GaSBr (space group Pca2_1, no. 29) by r²SCAN+rVV10 → electron effective mass 0.45 m_0
Zn3Al2Se6 (space group R3) by DFT (r2SCAN) → electron effective mass 0.18 m_0
C7H6FNO (space group P2_1/c, no. 14) by r²SCAN+rVV10 → electron effective mass 2.80 m_0
RbAgAl2Cl8 (space group P-3) by r²SCAN+rVV10 → electron effective mass 0.48 m_0
NaCaAs (space group F-43m, no. 216) by r²SCAN+rVV10 → electron effective mass 0.62 m_0
LiBiAs2O7 (space group C2, no. 5) by DFT (r2SCAN) → electron effective mass 0.96 m_0
SrSiF (space group R-3m, no. 166) by DFT (r2SCAN) → electron effective mass 0.30 m_0
Rb4PdSi2O7 (space group P-1) by DFT (r2SCAN) → electron effective mass 3.80 m_0
Rb2TlAlF6 (space group Fm-3m, no. 225) by DFT (r2SCAN) → electron effective mass 1.40 m_0
KCoRhSe3 (space group P2_1/m, no. 11) by DFT (r2SCAN) → electron effective mass 3.50 m_0
Dion–Jacobson RbSr2Nb3O10 by DFT (r2SCAN) → electron effective mass 0.45 m_0
SrMg3(CO3)4 (space group R32, no. 155) by DFT (r2SCAN) → electron effective mass 1.80 m_0
SrY4Si3O13 (space group P6_3, no. 173) by DFT (r2SCAN) → electron effective mass 3.00 m_0
Cs3Tb2Br9 (space group R-3c, no. 167) by r²SCAN+rVV10 → electron effective mass 3.70 m_0
LiInSe2 (LISe) (space group R-3m, no. 166) by DFT (r2SCAN) → electron effective mass 0.39 m_0
NaGa(SeO3)2 (space group Pnma, no. 62) by DFT (r2SCAN) → electron effective mass 0.75 m_0
Cs2RbAs (space group P6_3/mmc, no. 194) by r²SCAN+rVV10 → electron effective mass 0.21 m_0
Cm4TiO4Se4 (space group C2/m, no. 12) by DFT (r2SCAN) → electron effective mass 0.73 m_0
K2MnCrCl6 (space group I4/m) by r²SCAN+U+rVV10 → electron effective mass 3.60 m_0
La5Re2O12 (space group C2/m) by DFT (r2SCAN) → electron effective mass 5.50 m_0
K3IrO5 (space group P3_121, no. 152) by DFT (r2SCAN) → electron effective mass 11.00 m_0
Ba(NO2)2·H2O (space group P6_5, no. 170) by DFT (r2SCAN) → electron effective mass 5.10 m_0
Ba2CeAg2Se5 (space group C2/m, no. 12) by r²SCAN+rVV10 → electron effective mass 18.00 m_0
Ra2Al2O5 (space group Ima2, no. 46) by DFT (r2SCAN) → electron effective mass 0.37 m_0